Calculated properties

According to PBEsol, AlTiN2 (P4/mmm) has a polycrystalline longitudinal sound velocity of 10.55 km/s, an isotropic aggregate VS of 6.370 km/s and a Debye temperature ΘD from the average sound velocity of 1010 K.

At the PBEsol level, Cu2NaK3As2 (Pm) shows a polycrystalline longitudinal sound velocity of 3.367 km/s, an isotropic aggregate VS of 1.814 km/s and a Debye temperature ΘD from the average sound velocity of 204.7 K.